First-principles data

[rev-vdW-DF2] P in place of one Al atom in the top plane of the Al-terminated Al3Ta(110) surface: Δz of P from the topmost clean-surface atoms (positive outward) = -0.14 angstrom, off-center displacement of P = 0.14 angstrom, distance from the phosphorus atom to its nearest aluminum neighbor = 2.51 angstrom, distance from the phosphorus atom to its nearest tantalum neighbor = 2.76 angstrom, Bader net atomic charge Q(P) = -1.62 e, maximum host-atom displacement = 0.05 angstrom
[rev-vdW-DF2] transition state for diffusion of P into the Ni-terminated δ-Ni2Si(100) surface, axes b < a < c, 1.9 P atoms/nm², between its most stable site on the surface and that up to 2.15 Å deep (remark: the saddle leads to a state with a displaced host atom): Δz of P from the topmost clean-surface atoms (positive outward) = 0.74 angstrom, distance from the phosphorus atom to its nearest nickel neighbor = 2.10 angstrom, distance from the phosphorus atom to its nearest silicon neighbor = 2.37 angstrom, Bader net atomic charge Q(P) = -0.31 e
[rev-vdW-DF2] P in place of one Si atom 4.9 Å below the Ni/Si-terminated NiSi(111) surface, axes b < a < c: Δz of P from the topmost clean-surface atoms (positive outward) = -4.96 angstrom, off-center displacement of P = 0.04 angstrom, distance from the phosphorus atom to its nearest nickel neighbor = 2.22 angstrom, distance from the phosphorus atom to its nearest silicon neighbor = 2.71 angstrom, Bader net atomic charge Q(P) = -0.23 e, maximum host-atom displacement = 0.08 angstrom
[rev-vdW-DF2] P_Si defect 5.1 Å beneath the Si/Ti-terminated (0001) surface of Ti5Si3: Δz of P from the topmost clean-surface atoms (positive outward) = -5.16 angstrom, off-center displacement of P = 0.06 angstrom, distance from the phosphorus atom to its nearest titanium neighbor = 2.52 angstrom, distance from the phosphorus atom to its nearest silicon neighbor = 3.06 angstrom, Bader net atomic charge Q(P) = -1.73 e, maximum host-atom displacement = 0.07 angstrom
[rev-vdW-DF2] P substituting for one Cu atom at a depth of 1.8 Å in Cu(100): Δz of P from the topmost clean-surface atoms (positive outward) = -1.76 angstrom, off-center displacement of P = 0.00 angstrom, distance from the phosphorus atom to its nearest copper neighbor = 2.52 angstrom, Bader net atomic charge Q(P) = -0.41 e, maximum host-atom displacement = 0.06 angstrom
[rev-vdW-DF2] P absorbed interstitially just under the (0001) surface of Ru, P: 1.7 at./nm², strongest-binding site 2.15–4.3 Å deep: Δz of P from the topmost clean-surface atoms (positive outward) = -2.94 angstrom, distance from the phosphorus atom to its nearest ruthenium neighbor = 2.08 angstrom, Bader net atomic charge Q(P) = 0.21 e